Formula & Symmetry & Case & Theory & Remark & Result \\
\hline
Ge–O bond cleavage in Ge(OH)F2-OGe(OH)3 (a cluster model of GeO2) by HCl in aqueous solution & - & 3 further explicit waters, etchant at 1 mol/L, its parts already together, an alternative to the lowest path found, associative path & ωB97M-V/C-PCM//B3LYP-D4 & this method missed its lab check & ΔG‡ at 25 °C (maximum rise in G from the reactants or any prior minimum) 23.5 kJ mol⁻¹ \\
Al/Pd-terminated B20 PdAl(100) with a flat, clean surface & - & cut with its top layer 0.96 Å above the next (Al/Pd) layer, primitive surface cell & LAK + Boltzmann transport & the same calculation in r2SCAN missed its lab check on pure metals; leaves out conduction by topological surface states & diffuse scattering fraction 1 - p (0 for specular scattering) 0.365; Δρ·d per surface, thick-film limit, averaged over current directions 12.63 μΩ cm nm; thick-film resistivity increase times thickness per surface for current along the lower-resistivity of two perpendicular in-plane axes 12.35 μΩ cm nm; Δρ·d per surface (thick-film limit, current along the higher-resistivity of two orthogonal in-plane axes) 12.90 μΩ cm nm; 1 - p, unrelaxed (0 for a specular surface) 0.348; (ρ_film − ρ_0)·t/2 for a thick film with two identical, totally diffuse surfaces 34.59 μΩ cm nm \\
the reaction Ir(acac)3* + O* → Ir(acac)2* + CH3C(O)2CHC(CH3)O* on Ir(111) & - & acac: acetylacetonate & harmonic transition-state theory on RPBE//rev-vdW-DF2 & the path may rise further; the barrier may be far too high, as the path may not begin at the reactant's lowest pose; only an estimate, as no saddle converged & lg(k_f/s⁻¹) at 200 °C, site-normalised, unit coverages -6.2; lg(k_f/s⁻¹) at 300 °C, site-normalised, unit coverages -2.8; lg(k_f/s⁻¹) at 400 °C, site-normalised, unit coverages -0.5; log10 of the reverse rate coefficient in s⁻¹ per surface site at 300 °C, for unit coverages of the reacting species -6.1 \\
cubic FeTi & No. 221 & r2SCAN structure & LAK + Boltzmann transport with a constant mean free path & the same calculation in r2SCAN missed its lab check & normal Hall coefficient at 295 K (low field, negative for n-type conduction) 3.92 ×10⁻¹⁰ m³/C \\